Q: What does r2SCAN+rVV10 give for LiAuGa2Te4 (P-4m2)?
A: The density is 6.02 g cm⁻³, the energy relative to the most stable decomposition products is 48 meV/atom and the cohesive energy is 3.13 eV atom⁻¹.

Task: estimate the r²SCAN result for TlBaPrSc2Se2S4 (Cc).
Answer: density 5.08 g cm⁻³ and energy relative to the most stable decomposition products 63 meV/atom

Task: estimate the r²SCAN result for Ti5C4H (P3m1).
Answer: formation enthalpy -0.92 eV atom⁻¹

Q: What does perturbation theory (r2SCAN) give for Mg2ZnSbAs (P3m1) (temperature: 300, bands: hse06, carriers: electrons, doping: 19)?
A: The electronic dielectric constant supplied to AMSET is 12.6.

Q: What does r2SCAN+rVV10 give for Si4B30As4P (P-1)?
A: The density is 3.15 g cm⁻³, the energy relative to the most stable decomposition products is 18 meV/atom and the cohesive energy is 5.94 eV atom⁻¹.

Task: estimate the r²SCAN result for MgBeSiO4 (Pnma) (remark: without LO-TO splitting).
Answer: top zone-centre optical mode 989 cm-1

Q: What does r2SCAN+rVV10 give for Zn3CoS4 (P-43m)?
A: The incompressibility is 80 GPa.

Q: What does the Boltzmann equation for a metal (r2SCAN, scaled by Ziman's formula, with PBEsol's spin-orbit correction) give for TiTaC2 (R-3m) (spin-orbit: if heavy)?
A: The electrical resistivity due to phonon scattering at 77 K in the Ziman approximation, using r2SCAN with any correction for spin-orbit interaction is 1.43 μΩ cm.

Q: What does r2SCAN+U give for BeNiO2 (P3m1)?
A: The elastic shear modulus is 84 GPa and the elastic modulus (E) is 219 GPa.

Task: estimate the r²SCAN result for Sc17Ti18N36 (I-4m2) (wavelength: 633, thickness: 10).
Answer: variation of reflectance R with polarisation at 633 nm 4 points, volume-normalized absorption cross-section of a small spherical particle in water, averaged over λ = 400–700 nm 12.0 μm² per μm³, volume-normalized absorption cross-section of a small spherical particle in water, averaged over λ = 700–1350 nm 24.0 μm² per μm³ and avg. imaginary dielectric constant from band-to-band transitions (800–2500 nm) 9.1

Q: What does r²SCAN give for Pa3Rh3Sb4 (I-43d)?
A: The electronic part of the relative permittivity (εel) is 30.60, the lowest optical phonon frequency at Γ is 71 cm-1 and the highest Γ-point phonon frequency including LO–TO splitting is 213 cm-1.

Task: estimate the r²SCAN result for DyGaAl (P63/mmc).
Answer: formation enthalpy -0.66 eV atom⁻¹

Q: What does r2SCAN+rVV10 give for Sc5InSn3Se12 (P3m1)?
A: The density is 5.15 g cm⁻³, the energy relative to the most stable decomposition products is 90 meV/atom and the cohesive energy is 4.47 eV atom⁻¹.

Task: estimate the r²SCAN result for TiCoBe2 (I4/mmm).
Answer: magnetization M 0.00 μB per atom

Q: What does r²SCAN give for Ti3ON (Imm2)?
A: The incompressibility is 205 GPa.

In experiments on PtS2 (P-3m1), the density is 7.85 g/cm³ (300 K).
Task: estimate the vdW-DF-cx result for PtS2 (P-3m1).
Answer: density 8.17 g cm⁻³ and energy relative to the most stable decomposition products -105 meV/atom